Calculated properties

| Formula | Symmetry | Case | Method | Remark | Result | experiment |
|---|---|---|---|---|---|---|
| D03 Mn3Ga | Fm-3m | - | r2SCAN | not the ground state; doubtful | lowest optical phonon at the zone centre (negative if imaginary) 200.0 cm⁻¹ | - |
| GaAl2BN4 | I-42m | - | r2SCAN | - | formation energy -1.2 eV/atom | - |
| Rb2SrPb2Se4 | C2/m | - | PBEsol | doubtful | static dielectric constant 13 | - |
| ZrNbSb | I4/mmm, no. 139 | -1% biaxial strain in the (100) plane | r2SCAN | - | volume 21 Å³/atom | - |
| ordered Sn₀.₁₂₅Si₀.₈₇₅ | P4̄m2, no. 115 | - | r2SCAN | - | volume 22 Å³/atom | - |
| HfTiN₂Br₂ | P2/m, no. 10 | - | MACE-MPA-0+D3(BJ) (machine-learned potential) | - | bulk modulus 55 GPa | - |
| ZrZnGa₂ | P4/mmm, no. 123 | - | RPA@r²SCAN | - | formation energy -0.5 eV/atom | - |
| vacancy-ordered double perovskite Cs₂ZrBr₆ | Fm3̄m, no. 225 | - | r2SCAN | - | volume 37 Å³/atom | - |
| K₂HSI | P2₁/m, no. 11 | - | MACE-MPA-0+D3(BJ) (machine-learned potential) | - | volume 30 Å³/atom | - |
| cubic MnZrF₆ | - | +1% biaxial strain in the (001) plane | HSE06 | - | density 3.022 g/cm³; mean distance to the nearest neighbour 2.025 Å; shortest distance from F to its first shell of neighbours 2.010 Å; longest distance from F to its first shell of neighbours 2.152 Å; strain normal to the (001) plane -0.345 % | unstrained MnZrF6 (cubic, ordered ReO3 type, Fm-3m): density 3.177 g/cm³ (X-ray density) |
| BaPt₂Zn₄ | I4/mmm, no. 139 | - | HSE03 | - | density of states within about 0.2 eV of the Fermi level 0.386 states/eV per atom | - |
| Cd₂BeSeTe₂ | P3m1, no. 156 | - | revTPSS | - | computed smallest direct gap 0.743 eV | - |